Simulation summary

Crystal; Case; Functional; Remark; Enthalpy at 298 K relative to the separated reactants [kJ/mol]
reactant complex of the gas-phase protolysis Rh(Me-amd)(CO)2 + N2H4 → Rh(NH2NH)(CO)2 + HMe-amd; "singlet; HMe-amd: N,N'-dimethylacetamidine, Me-amd: N,N'-dimethylacetamidinate"; r2SCAN-D4//ωB97X-D3(BJ); not checked against measurements; -25.5
intermediate in the gas-phase ligand-exchange reaction ReF6 + BCl3 → ReClF5 + BCl2F; spin doublet, holding both the reactant bond and the product bond; PBE0-D3(BJ)//ωB97X-D3(BJ); "not checked against measurements; strong spin-orbit coupling is left out"; 50.0
an intermediate of the gas-phase ligand exchange WH3Cl2 + AlH3 → WH4Cl + AlH2Cl; doublet, with both the old and the new bonds; r2SCAN-D4//ωB97X-D3(BJ); "not checked against measurements; strong spin-orbit coupling is left out"; -146.7
product complex of the gas-phase protolysis Pt(CH3)3Cp + N2H4 → Pt(NH2NH)(CH3)3 + CpH; spin-zero state; PW6B95-D3(BJ)//ωB97X-D3(BJ); not checked against measurements; 72.8
post-reaction complex of the abstraction Hf(CH3O)4 + O → Hf(CH3O)3(HCHO) + OH in the gas phase; on the triplet surface; ωB97M-V//ωB97X-D3(BJ); not checked against measurements; -110.6
the reactant complex of the gas-phase ligand exchange Ni(EtCp)2 + Al(CH3)3 → Ni(EtCp)(CH3) + Al(EtCp)(CH3)2; triplet; PW6B95-D3(BJ)//ωB97X-D3(BJ); not checked against measurements; -46.5
the product complex of the gas-phase protolysis W((CH3)3CN)2(N(CH3)2)2 + N2H4 → W((CH3)3CN)2(N(CH3)2)(NH2NH) + HN(CH3)2; singlet; PBE0-D3(BJ)//ωB97X-D3(BJ); not checked against measurements; -34.7
pre-reaction complex for the gas-phase abstraction reaction RuCl2(CO)3 + SiCl3 → RuCl(CO)3 + SiCl4; total electron spin 1/2; PBE0-D3(BJ)//ωB97X-D3(BJ); not checked against measurements; -134.1
an intermediate of the gas-phase ligand exchange Ir(Me-amd)(CO)2 + AlCl3 → IrCl(CO)2 + Al(Me-amd)Cl2; "singlet, with both the old and the new bonds; Me-amd: N,N'-dimethylacetamidinate"; r2SCAN-D4//ωB97X-D3(BJ); not checked against measurements; -157.4
reactant complex of the gas-phase abstraction Ru(MeCp)2 + OH → Ru(cyclo[C(CH2)CHCHCHCH])(MeCp) + H2O; total electron spin 1/2; ωB97M-V//ωB97X-D3(BJ); not checked against measurements; -19.7
the product complex of the gas-phase protolysis Rh(MeCp)(chd) + N2H4 → Rh(NH2NH)(chd) + MeCpH; "singlet; MeCpH: 1-methylcyclopentadiene, chd: 1,3-cyclohexadiene"; PBE0-D3(BJ)//ωB97X-D3(BJ); not checked against measurements; 90.6
the reactant complex of the gas-phase ligand exchange Hf(C2H5)F3 + Zn(C2H5)2 → Hf(C2H5)2F2 + Zn(C2H5)F; singlet; ωB97M-V//ωB97X-D3(BJ); not checked against measurements; -26.0
reactant complex (RC) of the protolysis TiF4(g) + CH3SH(g) → Ti(CH3S)F3(g) + HF(g); spin-zero state; ωB97M-V//ωB97X-D3(BJ); not checked against measurements; -35.0
entrance-channel complex of the gas-phase ScBr3 + Ga(CH3)3 → Sc(CH3)Br2 + Ga(CH3)2Br exchange reaction; spin-zero state; PBE0-D3(BJ)//ωB97X-D3(BJ); not checked against measurements; -83.0
the reactant complex of the gas-phase reaction Ru(acac)2(CO) + C6H5OH → RuH(OC6H5)(acac)2(CO); "singlet; second reactant: a molecular model of a phenolic hydroxyl; surface modeled: an oxidised carbon mask, or a resist; acac: acetylacetonate"; PBE0-D3(BJ)//ωB97X-D3(BJ); not checked against measurements; -67.5
the reactant complex of the gas-phase protolysis Ta(OH)Br4 + H2O → Ta(OH)2Br3 + HBr; singlet; PBE0-D3(BJ)//ωB97X-D3(BJ); not checked against measurements; -71.0
the product complex of the gas-phase protolysis TaH2(NH2)Cp2 + NH3 → TaH(NH2)2Cp2 + H2; singlet; r2SCAN-D4//ωB97X-D3(BJ); not checked against measurements; 6.2
reactant complex of the gas-phase abstraction Co(Me-amd)2 + H → Co(CH3NC(CH3)NCH2)(Me-amd) + H2; "triplet; Me-amd: N,N'-dimethylacetamidinate"; PBE0-D3(BJ)//ωB97X-D3(BJ); not checked against measurements; -98.1
the product complex of the gas-phase reaction MoH2Cp2 + Si(NH2)4 → MoH2(NH2)Cp + Si(NH2)3(cyclo[CHCHCHCHCH]); "singlet; second reactant: a molecular model of an amino group; surface modeled: silicon nitride"; ωB97M-V//ωB97X-D3(BJ); not checked against measurements; 174.5
post-reactive complex for NiCl2 + Ga(CH3)3 → Ni(CH3)Cl + Ga(CH3)2Cl (ligand exchange, gas phase); on the triplet surface; PBE0-D3(BJ)//ωB97X-D3(BJ); not checked against measurements; -131.3
intermediate in the gas-phase ligand-exchange reaction BBr3 + AlI3 → BBr2I + AlBrI2; on the singlet surface, new bonds made with the old ones still present; PW6B95-D3(BJ)//ωB97X-D3(BJ); not checked against measurements; -27.4
reactant complex of the gas-phase reaction HfCpCl3 + Si(OH)3(Si(OH)3) → Hf(Si(OH)3)Cl3 + Si(OH)3(cyclo[CHCHCHCHCH]); "singlet; second reactant: a molecular model of an oxygen vacancy, which is an Si-Si bond; surface modeled: silica"; ωB97M-V//ωB97X-D3(BJ); not checked against measurements; -107.8
the reactant complex of the gas-phase ligand exchange ScCp2Cl + AlCl3 → ScCpCl2 + AlCpCl2; singlet; PBE0-D3(BJ)//ωB97X-D3(BJ); not checked against measurements; -178.0
intermediate in the gas-phase ligand-exchange reaction MoHF5 + BH3 → MoH2F4 + BH2F; singlet spin state, has both the bonds the reaction breaks and those it forms, lies off the path; PW6B95-D3(BJ)//ωB97X-D3(BJ); not checked against measurements; -79.9
reactant complex of the gas-phase oxidative addition CuCp + CH3CH2I → Cu(C2H5)CpI; spin-zero state; PW6B95-D3(BJ)//ωB97X-D3(BJ); not checked against measurements; -109.3
the product complex of the gas-phase ligand exchange IrF6 + In(CH3)3 → Ir(CH3)F5 + In(CH3)2F; quartet; r2SCAN-D4//ωB97X-D3(BJ); "not checked against measurements; strong spin-orbit coupling is left out"; -282.0
reactant complex (RC) for MoI4 + HN(CH3)2 → Mo(N(CH3)2)I3 + HI (protolysis, gas phase); on the triplet surface; ωB97M-V//ωB97X-D3(BJ); not checked against measurements; -101.8
the product complex of the gas-phase protolysis Ta((CH3)3CN)(N(CH3)2)3 + H2O2 → Ta((CH3)3CN)(N(CH3)2)2(OOH) + HN(CH3)2; singlet; PW6B95-D3(BJ)//ωB97X-D3(BJ); not checked against measurements; -124.1
intermediate in the gas-phase ligand-exchange reaction Mo(CH2CHCH2)4 + BH3 → MoH(CH2CHCH2)3 + BH2CH2CHCH2; on the singlet surface, new bonds made with the old ones still present; PW6B95-D3(BJ)//ωB97X-D3(BJ); not checked against measurements; -82.2
the reactant complex of the gas-phase insertion Nb(CH3)3Cl2 + SiCl2 → Nb(SiCl2CH3)(CH3)2Cl2; singlet; PBE0-D3(BJ)//ωB97X-D3(BJ); not checked against measurements; -23.5
entrance-channel complex of the gas-phase ScH2Br + BH3 → ScH3 + BH2Br exchange reaction; spin-zero state; PBE0-D3(BJ)//ωB97X-D3(BJ); not checked against measurements; -263.4
the reactant complex of the gas-phase protolysis Ga(CH3)3 + (CH3)2NNH2 → Ga(CH3N(CH3)NH)(CH3)2 + CH4; singlet; ωB97M-V//ωB97X-D3(BJ); not checked against measurements; -86.3